{"compound": "an isolated pair of neutral Mn and Rb atoms", "system": "lowest electronic state found, relative to the separate atoms", "method": "scalar-relativistic MP2", "remark": "not checked against measurements", "interaction energy (3.5 Å apart) [eV]": 0.006}
{"compound": "isolated neutral Ti–Hf atom pair", "system": "lowest electronic state found, relative to the separate atoms", "method": "scalar-relativistic MP2", "remark": "not checked against measurements; lacks spin-orbit coupling, which matters here; less sure, as one determinant describes the pair poorly; far from CCSD(T), as second order isn't enough", "interaction energy (1.8 Å apart) [eV]": -1.706}
{"compound": "isolated neutral Be–Cs atom pair", "system": "lowest electronic state found, relative to the separate atoms", "method": "scalar-relativistic Hartree-Fock", "remark": "not checked against measurements", "interaction energy (2.6 Å apart) [eV]": 1.204, "interaction energy (2.8 Å apart) [eV]": 0.808, "interaction energy (3 Å apart) [eV]": 0.586, "interaction energy (3.25 Å apart) [eV]": 0.327}
{"compound": "isolated neutral Te–Bi atom pair", "system": "lowest electronic state found, relative to the separate atoms", "method": "scalar-relativistic CCSD(T)", "remark": "not checked against measurements", "interaction energy (0.9 Å apart) [eV]": 609.0, "interaction energy (1 Å apart) [eV]": 387.6, "interaction energy (1.1 Å apart) [eV]": 249.1}
{"compound": "an isolated pair of neutral Br and Nb atoms", "system": "lowest electronic state found, relative to the separate atoms", "method": "scalar-relativistic LDA", "remark": "not checked against measurements", "interaction energy (0.7 Å apart) [eV]": 682.0, "interaction energy (0.8 Å apart) [eV]": 423.2, "interaction energy (0.9 Å apart) [eV]": 271.9, "interaction energy (1 Å apart) [eV]": 176.5, "interaction energy (1.1 Å apart) [eV]": 115.2, "interaction energy (1.2 Å apart) [eV]": 75.61}
{"compound": "isolated neutral Na–Ta atom pair", "system": "lowest electronic state found, relative to the separate atoms", "method": "scalar-relativistic MP2", "remark": "not checked against measurements", "interaction energy (0.25 Å apart) [eV]": 7658.6, "interaction energy (0.3 Å apart) [eV]": 4891.9, "interaction energy (0.35 Å apart) [eV]": 3241.1, "interaction energy (0.4 Å apart) [eV]": 2238.9, "interaction energy (0.45 Å apart) [eV]": 1596.7, "interaction energy (0.5 Å apart) [eV]": 1160.3}
{"compound": "isolated neutral O–Sr atom pair", "system": "lowest electronic state found, relative to the separate atoms", "method": "scalar-relativistic LDA", "remark": "not checked against measurements", "interaction energy (0.15 Å apart) [eV]": 10067.2, "interaction energy (0.2 Å apart) [eV]": 5874.7, "interaction energy (0.25 Å apart) [eV]": 3766.9, "interaction energy (0.3 Å apart) [eV]": 2486.4, "interaction energy (0.35 Å apart) [eV]": 1693.8, "interaction energy (0.4 Å apart) [eV]": 1190.7}
{"compound": "an isolated pair of neutral Ta atoms", "system": "lowest electronic state found, relative to the separate atoms", "method": "scalar-relativistic r2SCAN", "remark": "not checked against measurements", "interaction energy (0.4 Å apart) [eV]": 10117.7, "interaction energy (0.45 Å apart) [eV]": 7050.3, "interaction energy (0.5 Å apart) [eV]": 4958.7, "interaction energy (0.6 Å apart) [eV]": 2517.3, "interaction energy (0.7 Å apart) [eV]": 1343.8, "interaction energy (0.8 Å apart) [eV]": 753.7}
{"compound": "an isolated pair of neutral Li and Co atoms", "system": "lowest electronic state found, relative to the separate atoms", "method": "scalar-relativistic LDA", "remark": "not checked against measurements", "interaction energy (0.7 Å apart) [eV]": 56.54, "interaction energy (0.8 Å apart) [eV]": 31.73, "interaction energy (0.9 Å apart) [eV]": 17.73, "interaction energy (1 Å apart) [eV]": 10.02, "interaction energy (1.1 Å apart) [eV]": 5.876, "interaction energy (1.2 Å apart) [eV]": 3.226}
{"compound": "isolated neutral He–Ca atom pair", "system": "lowest electronic state found, relative to the separate atoms", "method": "scalar-relativistic MP2", "remark": "not checked against measurements", "interaction energy (1.2 Å apart) [eV]": 9.136, "interaction energy (1.3 Å apart) [eV]": 6.355, "interaction energy (1.4 Å apart) [eV]": 4.443, "interaction energy (1.5 Å apart) [eV]": 3.146, "interaction energy (1.6 Å apart) [eV]": 2.275, "interaction energy (1.8 Å apart) [eV]": 1.299}
{"compound": "an isolated pair of neutral He and Hg atoms", "system": "lowest electronic state found, relative to the separate atoms", "method": "scalar-relativistic ωB97M-V", "remark": "not checked against measurements", "interaction energy (0.1 Å apart) [eV]": 9735.5, "interaction energy (0.125 Å apart) [eV]": 6630.1, "interaction energy (0.15 Å apart) [eV]": 4715.2, "interaction energy (0.2 Å apart) [eV]": 2616.3, "interaction energy (0.25 Å apart) [eV]": 1610.2, "interaction energy (0.3 Å apart) [eV]": 1066.1}
{"compound": "isolated neutral As–Pb atom pair", "system": "lowest electronic state found, relative to the separate atoms", "method": "scalar-relativistic MP2", "remark": "not checked against measurements", "interaction energy (0.6 Å apart) [eV]": 1729.3, "interaction energy (0.8 Å apart) [eV]": 603.1, "interaction energy (0.9 Å apart) [eV]": 369.8, "interaction energy (1 Å apart) [eV]": 228.7}
{"compound": "isolated neutral Ge–Au atom pair", "system": "lowest electronic state found, relative to the separate atoms", "method": "scalar-relativistic LDA", "remark": "not checked against measurements", "interaction energy (1.4 Å apart) [eV]": 27.67, "interaction energy (1.5 Å apart) [eV]": 15.60, "interaction energy (1.6 Å apart) [eV]": 7.919, "interaction energy (1.8 Å apart) [eV]": -0.004, "interaction energy (2 Å apart) [eV]": -2.961, "interaction energy (2.2 Å apart) [eV]": -3.813}
{"compound": "isolated neutral S–Zr atom pair", "system": "lowest electronic state found, relative to the separate atoms", "method": "scalar-relativistic LDA", "remark": "not checked against measurements", "interaction energy (1.8 Å apart) [eV]": -4.532, "interaction energy (2 Å apart) [eV]": -6.749}
{"compound": "isolated neutral Mn–Au atom pair", "system": "lowest electronic state found, relative to the separate atoms", "method": "scalar-relativistic LDA", "remark": "not checked against measurements", "interaction energy (0.7 Å apart) [eV]": 737.2, "interaction energy (0.8 Å apart) [eV]": 422.4, "interaction energy (0.9 Å apart) [eV]": 251.3, "interaction energy (1 Å apart) [eV]": 153.5, "interaction energy (1.1 Å apart) [eV]": 95.47, "interaction energy (1.2 Å apart) [eV]": 60.40}
{"compound": "isolated neutral Zn–Mo atom pair", "system": "lowest electronic state found, relative to the separate atoms", "method": "scalar-relativistic PBE0", "remark": "not checked against measurements", "interaction energy (1.3 Å apart) [eV]": 37.28, "interaction energy (1.4 Å apart) [eV]": 25.06, "interaction energy (1.5 Å apart) [eV]": 17.15, "interaction energy (1.6 Å apart) [eV]": 11.63, "interaction energy (1.8 Å apart) [eV]": 5.444, "interaction energy (2 Å apart) [eV]": 2.213}